Calculated properties

compound & space group & case & theory & remark & result & experiment \\
\hline
(110)-oriented orthorhombic CoNi$_2$B surface & Cmcm & slab thickness = 12.9 Å & HSE06 & doubtful: it includes the strain energy of another functional's geometry & surface energy 2.45 J/m² & - \\
triclinic Pt$_4$S$_3$Se$_3$Te$_2$ & P1 & Te-site As (site 1 of 2), sublattice concentration 1/4 & vdW-DF & - & density of states within about 0.4 eV of the Fermi level 0.308 states/eV per atom & - \\
tetragonal BeCdSn$_2$As$_4$ & I$\bar{4}$2m & - & MACE-MPA-0 (machine-learned potential) & - & elastic constant C44 30.86 GPa; Poisson's ratio (Hill average) 0.331; longitudinal speed of sound in a polycrystal 4.054 km/s; transverse speed of sound in a polycrystal 2.037 km/s; elastic Debye temperature 230.3 K & - \\
monoclinic CsRbAuP & P2$_1$/m & - & SCAN & - & calculated widest gap near the Fermi level 0.942 eV; calculated gap between filled and empty levels 0.942 eV & - \\
orthorhombic Cu$_{14}$AlSn & Amm2 & - & PBEsol & - & density of states within about 0.4 eV of the Fermi level 0.308 states/eV per atom & - \\
trigonal Sc$_6$WSb$_2$ & P31m & Sc-site Y (11-fold site), sublattice concentration 1/18 & HISS & - & calculated gap between filled and empty levels 0.080 eV & - \\
rhombohedral indium gallium zinc oxide & R3m & Zn-site Ca, sublattice concentration 1/4 & HSE06 & - & calculated widest gap near the Fermi level 3.258 eV; calculated gap between filled and empty levels 3.258 eV & undoped InGaZnO4 (R-3m): band gap = 3.5 eV (single crystal) \\
tetragonal Hf$_5$Fe$_4$Cu & P4/mmm & - & HSE06 & - & density of states within about 0.2 eV of the Fermi level 0.263 states/eV per atom & - \\